- orthorhombic Sc5Pt2Au3Sn3Sb2 (Imm2), temperature: 300, bands: hse06, carriers: holes, doping: 19: r²SCAN's bands fitted to HSE06's (with spin-orbit coupling) HSE06+SOC band gap of the bands used 0.37 eV
- trigonal Sr2LuS3 (P-3m1): r²SCAN ΔEf -2.30 eV atom⁻¹
- monoclinic Sc3SiTe2 (C2/m), (131)-oriented surface: r²SCAN surface energy σ 0.57 J m⁻²
- W2ReTc (Fm-3m), (110) surface: GGA-PBEsol surface energy σ 3.15 J m⁻²
- orthorhombic RaPbGe (Pnma): r²SCAN ΔEf -0.51 eV atom⁻¹
- rhombohedral Ti4SiC3 (R-3m), (01-18)-oriented surface: r²SCAN electron work function 4.17 eV
- monoclinic LaYSb2Se6 (P2_1/c): r²SCAN B0 29 GPa
- GaSn2Ge2 (I-4), wavelength: 633, thickness: 10: r²SCAN+rVV10, from the optical spectrum Drude plasma frequency 4.18 eV
- AgSi2As3 (Cc), (021) surface: r²SCAN+rVV10 surface energy σ 0.72 J m⁻²
- trigonal Li2MgSi4Se2S2 (P-3m1), (0001)-oriented surface: r²SCAN+rVV10 surface energy σ 0.28 J m⁻²
- fluorite-type CuAl2 (Fm-3m), spin-orbit: if heavy: r²SCAN r2SCAN resistivity of a square wire of width 8 nm at 300 K, including any spin-orbit correction 12.6 μΩ cm
- tetragonal Mg4RhPt (I422): r²SCAN volume 18.6 Å^3/atom